Calculated properties

* lanthanum platinum copper germanide LaPtCuGe2 in #129: r2SCAN mean atoms-in-molecules (AIM) charge on La 1.61 e, mean atoms-in-molecules (AIM) charge on Pt -1.29 e, mean atoms-in-molecules (AIM) charge on Cu -0.22 e, mean atoms-in-molecules (AIM) charge on Ge -0.06 e